With HISS, we obtain for GeNiZr (Pnma) a calculated electronic band gap of 0.00 eV.
Calculations on the VW2 (0 0 1) surface (I4/mmm) (thickness t = 18.5 Å) with r2SCAN+rVV10+SOC yield a calculated electronic band gap of 0.00 eV.
With HSE, we obtain for the ordered PbSe0.4Te0.6 (11-20) surface (R-3m) (thickness t = 6.7 Å) a calculated electronic band gap of 0.55 eV.
Calculations on Ni3O7Zn (R-3) with HSE yield a calculated electronic band gap of 2.65 eV.
Calculations on NbMo3As6 (Cm) with r²SCAN yield a calculated electronic band gap of 0.00 eV.
Calculations on a sheet of Zr2SSeTe2 (Pm) (4 layers) with HSE06+D3(BJ) (remark: doubtful) yield a calculated electronic band gap of 0.27 eV.
Calculations on the (100) surface of K2SnBr4 (C2/m) (12.4 Å film) with optB88-vdW yield a calculated electronic band gap of 2.82 eV.
With HISS, we obtain for a (101) film of PdTi2 (thickness ~12 Å, Hf replacing the outermost Ti atoms) a calculated electronic band gap of 0.00 eV.
With optB86b-vdW, we obtain for CHfSiZr (P4/mmm) a calculated electronic band gap of 0.00 eV.
Calculations on the (110) surface of Ta5Mo (P4/mmm) (4.6 Å film) with HSE yield a calculated electronic band gap of 0.00 eV.
With r²SCAN, we obtain for the BiCa (1 1 0) surface (P4/mmm) (thickness t = 7.9 Å) a calculated electronic band gap of 0.00 eV.
With HSE, we obtain for the (10-10) surface of WCoGe (P-62m) (20.7 Å film) a calculated electronic band gap of 0.00 eV.
Calculations on ordered YPTe0.25Se0.75 (Cm) with GGA-PBEsol yield a calculated electronic band gap of 0.00 eV.
With GGA-PBEsol, we obtain for a (100) film of Y2GaSi2 (about 8 Å thick (on the ordered crystal's own axes), with Tb for the outermost Y) a calculated electronic band gap of 0.00 eV.
With HSE, we obtain for CaHSbZn (R3m) a calculated electronic band gap of 0.86 eV.
Calculations on NbNi4P2 (P4_2/mnm) with SOGGA yield a calculated electronic band gap of 0.00 eV.